Simulation summary

LDA gives tetragonal NiAgCu₂ [P4/mmm] (remark: doubtful) a density of states within about 0.4 eV of the Fermi energy of 0.566 states/eV per atom.
PBE gives hexagonal close-packed Pd a density of states within about 0.4 eV of the Fermi energy of 1.792 states/eV per atom.
PBE gives alpha-Zr [P6₃/mmc] a density of states within about 0.4 eV of the Fermi energy of 1.125 states/eV per atom, an isotropically averaged Drude plasma energy of 3.941 eV, a basal-plane Drude plasma energy ħω_p of 3.775 eV, an intraband plasma energy for polarisation parallel to the c axis of 4.254 eV, a ⟨ρλ⟩ (orientational average) of 13.70 10⁻¹⁶ Ω m² and an in-plane ρλ product of 16.29 10⁻¹⁶ Ω m².
PBEsol predicts that hexagonal Hf₃O [P6₃22] has a density of states within about 0.4 eV of the Fermi energy of 0.552 states/eV per atom.